Computed values

Within r2SCAN+rVV10, a Ge₄As₂Te₇(0001) slab [R-3m] (top layer Te, then As) is found to have an outward displacement of the outermost Te atoms relative to the slab centre of 0.00 angstrom.
Within r2SCAN+U+rVV10, a Ca₃Fe₂O₅Cl₂(1 0 5) slab [I4/mmm] (top layer a half layer of Ca, then O) is found to have an outward displacement of the outermost Ca atoms relative to the slab centre of -0.61 angstrom.
a Ca₂PO₃N(1 0 0) slab [Pnma] (top layer O, then Ca) was studied in r²SCAN, where its outward displacement of the outermost O atoms relative to the slab centre equals -0.09 angstrom.
a NbNi₄P₁₆(0 0 1) slab [C2/c] (top layer a half layer of Nb, then P) was studied in r²SCAN, where its outward displacement of the outermost Nb atoms relative to the slab centre equals -0.22 angstrom.
The (10-11) surface of SmCrGe3 [P63/mmc] (ending in half a plane of Cr over Sm) was studied in r²SCAN, where its outward displacement of the outermost Cr atoms relative to the slab centre equals -0.26 angstrom.
a SrAg₂SiSe₄(0 1 0) slab [I222] (top layer 2 Se, then SrAg₂Si) was studied in r2SCAN+rVV10, where its outward displacement of the outermost Se atoms relative to the slab centre equals 0.10 angstrom.
a ZnMn₂S₄(1 1 1) slab [Fd-3m] (top layer a half layer of Mn, then Zn) was studied in r²SCAN, where its outward displacement of the outermost Mn atoms relative to the slab centre equals -0.26 angstrom.
The (110) surface of BiMnGeO5 [C2/c] (ending in O over GeO) was studied in r2SCAN+U, where its outward displacement of the outermost O atoms relative to the slab centre equals -0.75 angstrom.
an yttrium nitrate(1 0 1) slab [P2₁/c] (top layer a half layer of O, then a half layer of N₂O₄, YO, a half layer of O and NO) was studied in r2SCAN+rVV10, where its outward displacement of the outermost O atoms relative to the slab centre equals -0.01 angstrom.
a dicalcium manganate(1 0 0) slab [I4/mmm] (top layer Ca₂MnO₄, then Ca₂MnO₄) was studied in r2SCAN+U, where its outward displacement of the outermost Ca atoms relative to the slab centre equals -0.21 angstrom and its outward displacement of the outermost Mn atoms relative to the slab centre equals -0.10 angstrom.
a rhombohedral antimony triiodide(10-14) slab (top layer I (out of SbI₂), then a half layer of I, SbI (out of SbI₂) and SbI₂) was studied in r2SCAN+rVV10, where its outward displacement of the outermost I atoms relative to the slab centre equals 0.04 angstrom.
a C₁₂H₁₄N₂NiO₄(1 0 -1) slab [C2/c] (top layer a half layer of H, then 0.5 H (out of C₂H), a half layer of H, a half layer of N, a half layer of C, a half layer of CH, a half layer of H, a half layer of H, H, H, a half layer of CH, a half layer of C, a half layer of N, a half layer of H, C₂H₀.₅ (out of C₂H), O, a half layer of H and O) was studied in r2SCAN+rVV10, where its outward displacement of the outermost H atoms relative to the slab centre equals 0.08 angstrom.
Within r²SCAN, a Sr₅Al₉(10-11) slab [R-3m] (top layer a half layer of Sr, then Sr and Al) is found to have an outward displacement of the outermost Sr atoms relative to the slab centre of -0.30 angstrom.
Within r2SCAN+rVV10, a BaSn₂S₅(0 1 1) slab [Pccn] (top layer S, then S and S) is found to have an outward displacement of the outermost S atoms relative to the slab centre of 0.05 angstrom.
Within r²SCAN, a HoCoGe₂(1 1 0) slab [Cmcm] (top layer Ho, then Ge) is found to have an outward displacement of the outermost Ho atoms relative to the slab centre of -0.39 angstrom.
Within r²SCAN, a SrCdGe(0 0 1) slab [Pnma] (top layer Sr, then Ge) is found to have an outward displacement of the outermost Sr atoms relative to the slab centre of 0.01 angstrom.
a Cs₂Li₃GaO₄(0 1 0) slab [Ibam] (top layer Li, then Cs) was studied in r²SCAN, where its outward displacement of the outermost Li atoms relative to the slab centre equals -0.41 angstrom.
an Y₃Cu₄Si₄(1 2 1) slab [Immm] (top layer Cu, then Si) was studied in r²SCAN, where its outward displacement of the outermost Cu atoms relative to the slab centre equals -0.28 angstrom.
a melilite-type Sr₂MnSi₂O₇(1 1 0) slab (top layer a half layer of Mn, then 2 O) was studied in r2SCAN+U, where its outward displacement of the outermost Mn atoms relative to the slab centre equals -0.53 angstrom.
The (111) surface of Pd3Ga7 [Im-3m] (ending in Ga over Pd3Ga3) was studied in r²SCAN, where its outward displacement of the outermost Ga atoms relative to the slab centre equals -0.44 angstrom.
an indium gallium zinc oxide(1 1 0) slab [Cmcm] (top layer ZnGa, then O) was studied in r²SCAN, where its outward displacement of the outermost Zn atoms relative to the slab centre equals -0.27 angstrom and its outward displacement of the outermost Ga atoms relative to the slab centre equals -0.40 angstrom.
Within r²SCAN, the (001) surface of LaCuMgS3 [P21/m] (ending in S over MgS) is found to have an outward displacement of the outermost S atoms relative to the slab centre of 0.06 angstrom.
Within r²SCAN, an eta-W₆Fe₆C(1 0 0) slab (top layer a half layer of Fe, then 2 Fe and W) is found to have an outward displacement of the outermost Fe atoms relative to the slab centre of -0.07 angstrom.
a Sr₄BiO₆(01-12) slab [R-3c] (top layer a half layer of Bi, then O) was studied in r²SCAN, where its outward displacement of the outermost Bi atoms relative to the slab centre equals 0.12 angstrom.